Computed values

With r2SCAN, we obtain for TaTe$_4$ in P4/mcc a Fermi-level density of states normalized to its average on the emptier side of 0.77 and an average electronic DOS on the emptier side of E$_F$ of 0.36 per eV per atom.